[linear response in PBEsol] Ti-Re compound TiRe (Pm-3m): electron-phonon coupling strength = 0.31
[linear response in PBEsol] calcium titanium nitride CaTi2N3 (P-3m1): electron-phonon coupling strength = 0.65
[linear response in PBEsol] gold cadmium antimonide AuCdSb (F-43m): electron-phonon coupling strength = 0.42
[linear response in PBEsol] AgTeS (P2_13): electron-phonon coupling strength = 0.98
[linear response in PBEsol] Sr-Hg compound SrHg2 (Imma): electron-phonon coupling strength = 0.53
[linear response in PBEsol] Mo-Tc-Rh compound MoTcRh2 (I-4m2): electron-phonon coupling strength = 0.81
[linear response in PBEsol] Ti3SiC2 (P63/mmc): electron-phonon coupling strength = 0.29
[linear response in PBEsol] Pd-Ag-Cd compound Pd2AgCd (I4/mmm): electron-phonon coupling strength = 0.09
[linear response in PBEsol] NaPo (P6_3/mmc): electron-phonon coupling strength = 0.74
[linear response in PBEsol] Li-Zn-Al compound LiZnAl6 (Fm-3m): electron-phonon coupling strength = 0.48
[linear response in PBEsol] protactinium oxide PaO2 (Fm-3m): electron-phonon coupling strength = 0.36
[linear response in PBEsol] Zr-Ir-Cu compound Zr4IrCu (I422): electron-phonon coupling strength = 0.84
[linear response in PBEsol] gallium aluminum boride GaAlB (P-3m1): electron-phonon coupling strength = 0.73
[linear response in PBEsol] perovskite CaPdH3 (Pm-3m): electron-phonon coupling strength = 0.27
[linear response in PBEsol] lithium cobalt niobium selenide LiCoNbSe4 (P3m1): electron-phonon coupling strength = 0.93
[linear response in PBEsol] yttrium zirconium arsenide YZr2As3 (P-3m1): electron-phonon coupling strength = 0.42